{"formula": "copper (Cu)", "sg": "Fm-3m", "case": "substitutional Cd solute on the Cu site at a coherent (111) twin boundary", "xc": "PBEsol on r²SCAN geometries", "remark": "not checked against measurements", "segregation energy (on the site nearest the fault plane, negative if bound) [eV]": -0.029}
{"formula": "metallic rhodium (Rh)", "sg": "Fm-3m", "case": "substitutional Zr solute on the Rh site at a coherent (111) twin boundary", "xc": "r²SCAN", "remark": "not checked against measurements", "segregation energy (on the site nearest the fault plane, negative if bound) [eV]": -0.048, "segregation energy (on the lowest site near the fault, negative if bound) [eV]": -0.146}
{"formula": "Ir", "sg": "Fm-3m", "case": "Rh on Ir's site at the coherent twin boundary on (111)", "xc": "RPBE on r²SCAN geometries", "remark": "not checked against measurements", "segregation energy (on the site nearest the fault plane, negative if bound) [eV]": -0.035}
{"formula": "ruthenium metal (Ru)", "sg": "P63/mmc", "case": "Mg substituting for Ru at the I1 intrinsic stacking fault on (0001)", "xc": "RPBE on r²SCAN geometries", "remark": "not checked against measurements; the reference site may not be converged", "segregation energy (on the site nearest the fault plane, negative if bound) [eV]": -0.341}
{"formula": "zinc(II) oxide (ZnO)", "sg": "P63mc", "case": "O-site As at an IDB* on the (10-10) plane, charge state -1", "xc": "PBEsol on r²SCAN geometries", "remark": "not checked against measurements", "segregation energy (on the site nearest the fault plane, negative if bound) [eV]": 0.065, "segregation energy (on the lowest site near the fault, negative if bound) [eV]": -0.015}
{"formula": "Ru_Si in δ-Ni2Si(100) (Ni termination, depth 0.6 Å)", "case": "unit cell with b < a < c", "xc": "RPBE on rescaled rev-vdW-DF2 geometries", "remark": "the same calculation in rev-vdW-DF2 missed its lab check on pure metals; reference state: metastable, as a structure with a displaced host atom lies lower", "segregation energy (from the like site 3.5 Å deep, negative if this site is favored) [eV]": -0.32}
{"formula": "Ge", "sg": "Fd-3m", "case": "interstitial Pt at the extrinsic stacking fault on (111), charge 0", "xc": "PBEsol on rescaled r²SCAN geometries (VASP)", "remark": "not checked against measurements", "segregation energy (on the lowest site in or beside the fault, negative if bound) [eV]": -0.146}
{"formula": "wolfram (W)", "sg": "Im-3m", "case": "Se_W at the unstable stacking fault along the 1/2[1-11] slip path on (110)", "xc": "PBEsol on r²SCAN geometries", "remark": "not checked against measurements", "segregation energy (on the site nearest the fault plane, negative if bound) [eV]": -1.142}
{"formula": "rhodium aluminide (RhAl)", "sg": "Pm-3m", "case": "copper on an aluminum site at an antiphase domain boundary lying on (110), R = 1/2[1-11], after in-plane sliding away from the ideal structure", "xc": "PBEsol on r²SCAN geometries", "remark": "not checked against measurements", "segregation energy (on the site nearest the fault plane, negative if bound) [eV]": 0.557, "segregation energy (on the lowest site near the fault, negative if bound) [eV]": 0.278}
{"formula": "aluminium (Al)", "sg": "Fm-3m", "case": "substitutional Co solute on the Al site at a coherent (111) twin boundary", "xc": "PBEsol on r²SCAN geometries", "remark": "not checked against measurements", "segregation energy (on the site nearest the fault plane, negative if bound) [eV]": 0.038, "segregation energy (on the lowest site near the fault, negative if bound) [eV]": -0.022}
{"formula": "Si", "sg": "Fd-3m", "case": "interstitial Ar at the extrinsic stacking fault on (111), charge 0", "xc": "HSE06 on r²SCAN geometries (VASP)", "remark": "not checked against measurements", "segregation energy (on the lowest site in or beside the fault, negative if bound) [eV]": -1.686}
{"formula": "InAs", "sg": "F-43m", "case": "Se on As's site at the coherent twin boundary on (111), a rotation twin, charge +1", "xc": "r²SCAN", "remark": "not checked against measurements", "segregation energy (on the site nearest the fault plane, negative if bound, from the side of the polar fault on which the guest's energy is lower) [eV]": -0.015}
{"formula": "carborundum (SiC)", "sg": "F-43m", "case": "Si-site P at the (111) ESF, charge state +1", "xc": "HSE06 on r²SCAN geometries", "remark": "not checked against measurements", "segregation energy (on the site nearest the fault plane, negative if bound, from the side of the polar fault on which the guest's energy is lower) [eV]": 0.158, "segregation energy (on the lowest site near the fault, negative if bound, from the side of the polar fault on which the guest's energy is lower) [eV]": 0.024}
{"formula": "tantalum disilicide (TaSi2)", "sg": "P6222", "case": "Ga substituting for Ta at the (0001) stacking fault, 1/6[2-1-10] translation across the fault plane", "xc": "r²SCAN", "remark": "not checked against measurements; a lower structure may be missing", "segregation energy (on the site nearest the fault plane, negative if bound) [eV]": -0.019, "segregation energy (on the lowest site near the fault, negative if bound) [eV]": -0.172, "change in the fault energy per 1% of sites (estimated for a dilute random solution) [mJ/m²]": 0.1}
{"formula": "indium(III) antimonide (InSb)", "sg": "F-43m", "case": "antimony replacing indium at the intrinsic stacking fault on the (111) plane, charge state 0", "xc": "r²SCAN (VASP)", "remark": "not checked against measurements; the reference site may not be converged", "segregation energy (on the site nearest the fault plane, negative if bound) [eV]": -0.068}
{"formula": "RuAl", "sg": "Pm-3m", "case": "Pd on Ru's site at the antiphase boundary on (112), with a shift of 1/2[11-1], after sliding sideways from the ideal structure", "xc": "PBEsol on r²SCAN geometries", "remark": "not checked against measurements", "segregation energy (on the site nearest the fault plane, negative if bound) [eV]": 0.775, "segregation energy (on the lowest site near the fault, negative if bound) [eV]": 0.315}
{"formula": "C in place of one Si atom 1.5 Å below the Si-terminated CoSi2(111) surface", "xc": "BEEF-vdW on rescaled rev-vdW-DF2 geometries", "remark": "the same calculation in rev-vdW-DF2 missed its lab check on pure metals; the thin clean slab is slightly more stable with its upper planes slid; a whole plane shifted sideways, so it may depend on the slab's size; reference state: a whole plane shifted sideways, so it may depend on the slab's size", "segregation energy (from the like site 6.1 Å deep, negative if this site is favored) [eV]": -0.11}
{"formula": "zinc(II) selenide (ZnSe)", "sg": "F-43m", "case": "substitutional Mn solute on the Zn site at a coherent (111) twin boundary, ortho-twin, in the 0 charge state", "xc": "r²SCAN", "remark": "not checked against measurements", "segregation energy (on the site nearest the fault plane, negative if bound) [eV]": -0.011, "change in the fault energy per 1% of sites (estimated for a dilute random solution) [mJ/m²]": -0.2}
{"formula": "boron monophosphide (BP)", "sg": "F-43m", "case": "substitutional Si solute on the P site at a coherent (111) twin boundary, ortho-twin, in the -1 charge state", "xc": "HSE06 on r²SCAN geometries (VASP)", "remark": "not checked against measurements; uncertain by about 0.005 eV from the potential step across the fault", "segregation energy (on the site nearest the fault plane, negative if bound, from the side of the polar fault on which the guest's energy is lower) [eV]": -0.052}
{"formula": "scandium trialuminide (Al3Sc)", "sg": "Pm-3m", "case": "ruthenium on an aluminum site at an antiphase domain boundary lying on (111), 1/2[1-10] translation across the fault plane", "xc": "r²SCAN (VASP)", "remark": "not checked against measurements", "segregation energy (on the site nearest the fault plane, negative if bound) [eV]": 0.073, "segregation energy (on the lowest site near the fault, negative if bound) [eV]": -0.326, "change in the fault energy per 1% of sites (of the Al sites, estimated for a dilute random solution) [mJ/m²]": 2.5}
{"formula": "O in place of one Cu atom 1.0 Å below the Al-terminated θ-CuAl2(001) surface", "case": "O relaxes off the site", "xc": "r²SCAN+rVV10 on rescaled rev-vdW-DF2 geometries", "remark": "the same calculation in rev-vdW-DF2 missed its lab check on pure metals; reference state: metastable, as the impurity lies lower away from the site", "segregation energy (from the like site 3.5 Å deep, negative if this site is favored) [eV]": -1.40}
{"formula": "indium(III) phosphide (InP)", "sg": "F-43m", "case": "carbon on a phosphorus site at an antiphase domain boundary lying on (110), with an in-plane translation away from the ideal structure, q = -1", "xc": "HSE06 on r²SCAN geometries", "remark": "not checked against measurements; the reference site may not be converged", "segregation energy (on the site nearest the fault plane, negative if bound) [eV]": -0.199}
{"formula": "gallium(III) nitride (GaN)", "sg": "P63mc", "case": "Ga-site Ca at the (11-20) prism-plane stacking fault, R = 1/2[1-101], q = -1", "xc": "HSE06 on r²SCAN geometries", "remark": "not checked against measurements", "segregation energy (on the site nearest the fault plane, negative if bound) [eV]": -0.446}
{"formula": "aluminium nitride (AlN)", "sg": "P63mc", "case": "Al-site Tl at the (11-20) prism-plane stacking fault, R = 1/2[1-101], q = 0", "xc": "HSE06 on r²SCAN geometries", "remark": "not checked against measurements", "segregation energy (on the site nearest the fault plane, negative if bound) [eV]": -0.403}